Simulation summary

When a 2D slab of Bi3SbTe6 (space group Cm, monoclinic) (thickness 1 layer) is calculated with rVV10, the cleavage energy E_cl is 0.42 J m⁻².
We ran r2SCAN+D3(BJ) on AuAg9In2 (space group P4/mmm, tetragonal) and found that its DOS near E_F (about ±0.4 eV) is 0.283 states/eV per atom.
We ran PBEsol on RuCoNiCu (space group I-4m2, tetragonal) and found that its formation energy is 0.21 eV atom⁻¹.
When the (100) facet of NbMnGe4 (space group C2/m, monoclinic) (8.4-Å-thick slab) is calculated with PBE, the magnetization M is 0.37 μB/atom.
We ran PBEsol on TiVSi4 (space group Amm2) and found that its volume per atom is 13.3 A^3/atom.
When Bi2Sb2Se3Te3 (space group Cm, monoclinic) is calculated with HSE06@PBE, the computed E_g is 0.18 eV.
We ran r²SCAN on the (001) facet of Mg3Zn2O5 (space group Immm, orthorhombic) (7.5-Å-thick slab) and found that its electron affinity (EA) is 2.79 eV.
In experiments on SiO2 (phase not stated), the mean surface energy is 0.2577 J/m² (powder, filler surface in air, sum of dispersion and polar components, gravimetric wetting measurement). We ran SevenNet-l3i5+D3(BJ) (machine-learned potential) on the (100) surface of stishovite (SiO2) (space group P42/mnm) (6.3 Å film) and found that its surface energy γ is 1.55 J m⁻².